Computed values

HSE06 run on SrScAg2 in P4/mmm (remark: doubtful: the average over energy may be far from the value at the Fermi level itself, and can even change the other way) finished: density of states N(E) averaged over approximately EF ± 0.2 eV = 0.714 states/eV per atom
LDA run on tetragonal PdAuAgIn in #119 finished: density of states N(E) averaged over approximately EF ± 0.2 eV = 0.376 states/eV per atom, average vF = 9.007 10⁵ m/s
r²SCAN run on AuPdSn in P4/nmm finished: density of states N(E) averaged over approximately EF ± 0.2 eV = 0.439 states/eV per atom, polarization-averaged intraband plasma energy = 6.643 eV, basal-plane Drude plasma energy ħω_p = 6.421 eV, intraband plasma energy for polarisation parallel to the c axis = 7.065 eV, product of resistivity and electron mean free path, averaged over directions = 10.50 10⁻¹⁶ Ω m², basal-plane ρλ = 11.01 10⁻¹⁶ Ω m²
PBEsol run on cubic Sc₆Sn₂O in #225 finished: density of states N(E) averaged over approximately EF ± 0.2 eV = 1.246 states/eV per atom, shear modulus (VRH average) = 35.58 GPa, aggregate Young's modulus Y (VRH) = 94.05 GPa, elastic stiffness coefficient c11 = 117.5 GPa, elastic stiffness coefficient c12 = 73.04 GPa, elastic stiffness coefficient c44 = 48.82 GPa
OFR2 run on Mn2CoGa in F-43m (remark: doubtful: the run may have ended in a false, metastable or unconverged electronic or spin state) finished: density of states N(E) averaged over approximately EF ± 0.2 eV = 0.764 states/eV per atom, average vF = 2.937 10⁵ m/s, spin polarisation in the vicinity of the Fermi level = -33.63 %, largest atomic spin magnetic moment = 3.422 μB
PBEsol run on tetragonal SrAl₂ in #129 finished: density of states N(E) averaged over approximately EF ± 0.2 eV = 0.286 states/eV per atom, polarization-averaged intraband plasma energy = 2.254 eV, basal-plane Drude plasma energy ħω_p = 2.598 eV, product of resistivity and electron mean free path, averaged over directions = 45.64 10⁻¹⁶ Ω m², basal-plane ρλ = 38.02 10⁻¹⁶ Ω m²
PBEsol run on PdNi5 in Cmmm finished: density of states N(E) averaged over approximately EF ± 0.2 eV = 1.629 states/eV per atom, spin polarisation in the vicinity of the Fermi level = -79.85 %, largest atomic spin magnetic moment = 0.702 μB
vdW-DF2 run on cubic Pt₃Mg in #221 (remark: doubtful) finished: density of states N(E) averaged over approximately EF ± 0.2 eV = 1.064 states/eV per atom, average vF = 3.738 10⁵ m/s
HSE06 run on tetragonal AgAu₅Cd₂ in #139 finished: density of states N(E) averaged over approximately EF ± 0.2 eV = 0.236 states/eV per atom
HSE06 run on tetragonal V₂NbSi₂ in #127, cell parameters taken from Ti₂NbSi₂ finished: density of states N(E) averaged over approximately EF ± 0.2 eV = 0.529 states/eV per atom
vdW-DF-C09 run on monoclinic HfZrS₃Te in #8, ε_biax = -0.75% in the (100) plane finished: density of states N(E) averaged over approximately EF ± 0.2 eV = 0.118 states/eV per atom
LAK run on orthorhombic ordered W₀.₅Mo₀.₅Co in #65, cell parameters taken from TaMoCo₂ finished: density of states N(E) averaged over approximately EF ± 0.2 eV = 0.645 states/eV per atom, average vF = 4.531 10⁵ m/s, spin polarisation in the vicinity of the Fermi level = -9.44 %, largest atomic spin magnetic moment = 1.862 μB